HSE06 hybrid DFT predicts that MgZn3Sb3 in R-3 has a calculated electronic band gap of 0.00 eV.
r2SCAN meta-GGA predicts that La2Ni4CuGe3 in P-4m2 has a calculated electronic band gap of 0.00 eV.
r2SCAN meta-GGA gives K4U3O8(AsO4)2 in P2_1/c a calculated electronic band gap of 2.27 eV.
HSE06 hybrid DFT predicts that Co(H2PO2)Cl·H2O in Pbca has a calculated electronic band gap of 4.82 eV.